DFT results

Within ωB97M-V/SMD//B3LYP-D4, the first transition state in the aqueous cleavage of the B-O bond of B(OH)2-OSi(OH)3 (a cluster model of borosilicate glass) by acid hydrolysis with H3O⁺ (6 further explicit waters, etchant at 1 mol/L, associative path; at this point: B-O forms) is found to have a B-O Wiberg bond order (bond to the leaving group) of 0.91, a central B atomic charge (IAO) of 0.92 e, an intrinsic atomic orbital (IAO) charge of the departing oxygen of -0.87 e and a Wiberg bond order (WBO) of the forming boron–oxygen bond of 0.26.

the second transition state in the aqueous cleavage of the B-O bond of B(OH)2-OSi(OH)3 (a cluster model of borosilicate glass) by water (4 further explicit waters, in pure water, associative path; at this point: H transfer) was studied in ωB97M-V/SMD//B3LYP-D4, where its B-O Wiberg bond order (bond to the leaving group) equals 0.77, its central B atomic charge (IAO) equals 0.89 e and its intrinsic atomic orbital (IAO) charge of the departing oxygen equals -0.89 e.